Calculated properties

Task: estimate the PBE+D3(BJ) result for a nanosheet of SSeW (R3m) (2-layer slab).
Answer: ⟨dNN⟩ 2.454 angstrom, separation of the outermost nuclei along the surface normal 9.528 angstrom and mean spacing of neighbouring layers 6.266 angstrom

Task: estimate the HSE06 hybrid DFT result for a neutral phosphorus vacancy defect (VP) (site 3 of 3) in Al4AsP3 (Cm) (32-atom supercell) (remark: doubtful).
Answer: total spin moment per cell 0.000 μB and maximum spin magnetic moment on a single atom 0.000 μB

Task: estimate the PBE+D3(BJ) result for a nanosheet of BiSbTe3 (R3m) (2-layer slab) (remark: doubtful).
Answer: electron affinity χ 4.3 eV

Task: estimate the rev-vdW-DF2 result for a nanosheet of orthorhombic silicon monophosphide (Cmc2_1) (2-layer slab).
Answer: mh* (harmonic average over directions) 1.869 m0